Compound, Theory, Volume [Å³ per atom]
kuramite Cu3SnS4, r2SCAN meta-GGA, 19